Calculated properties

We ran r2SCAN+SOC on a neutral vanadium antisite on the Al site (next to 6 Al, 3 V and 3 W) in V3WAl2C2 (P3m1) (32-atom cell) and found that its average DOS within approximately ±0.4 eV of the Fermi level is 0.555 states/eV per atom.

We ran DFT-r2SCAN on N substituting for C (site 3 of 4) in ZrTi5C6 (P4/mmm) (1 in 24) and found that its lattice parameter a is 3.116 Å, its unit-cell edge length c is 13.18 Å, its ⟨d_NN⟩ (dopant site, 6-fold coordination) is 2.242 Å and its relative change in volume per atom is -0.282 %.

When the Ni_Ir (q = 0) defect in IrRh2NiAl4 (R-3m) (32-atom cell) is calculated with DFT-PBEsol, the average DOS within approximately ±0.4 eV of the Fermi level is 0.490 states/eV per atom.

When ordered Mg0.5Zn0.5Se (Pmc2_1) is calculated with DFT-HSE06, the calculated VBM–CBM gap is 2.9 eV.

When the (100) face of CaRh2GaGe (I4mm) (8.3 Å film) is calculated with DFT-r2SCAN, the surface formation energy is 1.6 J/m2.

When Ge substituting for C (next to 2 Hf, 1 Mo and 3 Zr) in HfZr2MoC4 (P-1) (1 in 16) is calculated with TM (remark: doubtful: it includes the strain energy of another functional's geometry), the energy of substitution is 3.1 eV.

We ran DFT-PBEsol on LaVN2 (P3121) and found that its incompressibility is 148 GPa.

When the Cl_Te defect (next to 3 As) in Ge2As2Te5 (P-3m1) (20% Cl) is calculated with DFT-HSE06 (remark: doubtful: the k-mesh, or the interpolation on it, may be too coarse), the calculated maximum gap around the Fermi energy is 0.508 eV.

When the Nb_Ti defect (12-fold site) in TiW (R3) (1 in 16) is calculated with DFT-PBEsol, the average DOS within approximately ±0.4 eV of the Fermi level is 1.081 states/eV per atom.

We ran DFT (LDA) on Pt substituting for Si in hexagonal diamond Si (P63/mmc) (1 in 48) and found that its calculated electronic gap between occupied and empty levels is 0.149 eV.

When In2TiF6 (C2/m) is calculated with DFT-PBEsol, the lattice parameter a is 6.669 Å, the unit-cell edge length b is 7.509 Å and the unit-cell edge length c is 6.750 Å.

We ran DFT-HSE06 on a thin film exposing the (311) face of silver (about 10 Å thick) and found that its workfunction is 4.1 eV.

When ordered PbS0.25Se0.75 (Imm2) is calculated with LC-ωPBE, the calculated maximum gap around the Fermi energy is 4.403 eV and the calculated electronic gap between occupied and empty levels is 4.403 eV.

When the Te_I defect in H6AlO4I (C2/c) (1 in 4) is calculated with DD-r2SCANH (remark: doubtful), the calculated maximum gap around the Fermi energy is 3.451 eV.

We ran DFT-HSE06 on the In_Al defect (next to 1 C and 3 N) in Al6C3N2 (R-3m) (1 in 18) and found that its calculated maximum gap around the Fermi energy is 0.548 eV and its calculated electronic gap between occupied and empty levels is 0.548 eV.

We ran MACE-MPA-0 (machine-learned potential) on perovskite GdTiO3 and found that its volume is 12 Å3/atom.